According to TASK, a regular Si-Si bond with added Cl near the interface of SiO₂ on Si₀.₇₅Ge₀.₂₅(001) strained to Si (located in Si₀.₇₅Ge₀.₂₅, interface 1 at a distance of 1.6 Å) (remark: one site in one model; one charge is only metastable; the passivant doesn't stay bonded at the defect; the defect moves or rebonds away from this site; its depth differs with its charge; the same calculation in HSE06 missed its lab check) has a transition level above valence band of Si0.75Ge0.25 (+1/0) of -0.30 eV.
At the TASK level, interstitially incorporated O close to where the HfO₂/SiO₂ stack meets a strained Si₀.₇₅Ge₀.₂₅(001) layer pseudomorphic to Si (in amorphous SiO₂, 0.9 Å from interface 1, where the upper (001) face of Si₀.₇₅Ge₀.₂₅ meets SiO₂, in charge state 0 bonded to 2 Si, in charge state -2 to 2 Si) (remark: one site in one model; a metastable level in HSE06; its rebonding leaves an atom further out short of a bond; the defect moves or rebonds away from this site; not converged with the cell's size; the same calculation in HSE06 missed its lab check) shows a transition level above valence band of Si0.75Ge0.25 (0/-1) of 0.49 eV.
According to DFT (r2SCAN), N on Si's site near the interface of pseudomorphic Si0.75Ge0.25 on Si(001) (Si side of interface 1, 3.7 Å in, site bound to 4 Si) (remark: one site in one model; the same calculation in HSE06 missed its lab check) has a transition level above valence band of Si0.75Ge0.25 (0/-1) of 0.40 eV.